DFT results

formula	space group	case	method	remark	vacuum work function [eV]	expt.
(010)-oriented MnP-type zirconium monotelluride surface	-	slab thickness = 7.6 Å	WC	-	3.89	-
(10-10)-oriented C14 CaMg$_{2}$ surface	-	slab thickness = 10.8 Å	PBEsol	-	3.15	-
monoclinic MoO$_{4}$Ta	Pm	isolated sheet, 2-layer	LDA	-	7.89	-
Ga$_{2}$SeTe	-	neutral point defect Vac$_\text{Ga}$ (next to 1 Ga and 3 Se) in a sheet, cell size N$_{atoms}$ = 36	LDA	doubtful	5.42	-
(010)-oriented orthorhombic O$_{4}$TaW surface	Cmmm	slab thickness = 3.6 Å	PBE	-	5.06	-
(0001)-oriented C40 tantalum disilicide surface	P6$_{2}$22	slab thickness = 13.2 Å	r2SCAN+SOC	-	4.23	TaSi2 (P6222): work function = 4.71 eV (298 K)
(010)-oriented beta-tungsten diphosphide surface	-	slab thickness = 11.1 Å	LDA	-	5.11	-
(010)-oriented orthorhombic GeNi$_{2}$Si surface	Pmc2$_{1}$	slab thickness = 16.9 Å	PBE	-	4.38	-
(100)-oriented orthorhombic NiRu$_{5}$ surface	Pmn2$_{1}$	slab thickness = 5.4 Å	PBE	-	4.52	-
YAgSb2	P4/nmm	(100) surface, 4.3 Å film	PBEsol	-	4.48	-
ZrTiC2	R-3m	(11-20) surface, 9.6 Å film	PBEsol	-	3.51	-
InTi$_{3}$	-	film with its surfaces parallel to the (0001) planes, roughly 7 Å in thickness, outermost In sites occupied by Ga	PBEsol	-	4.31	-
(010)-oriented monoclinic GeSiTi surface	P2$_{1}$/c	slab thickness = 4.9 Å	PBEsol	-	3.98	-
(100)-oriented monoclinic GeSi$_{3}$Ti$_{2}$ surface	C2	slab thickness = 6.3 Å	PBEsol	-	4.29	-
In$_{2}$SeTe	-	film with its surfaces parallel to the (110) planes, film thickness ~9 Å, {100}-oriented with respect to the parent cubic axes, La in place of the outermost In	LDA	doubtful: the k-mesh, or the interpolation on it, may be too coarse	3.99	-
HfNbO4	Pmmn	(010) surface, 5.4 Å film	LDA	-	3.68	-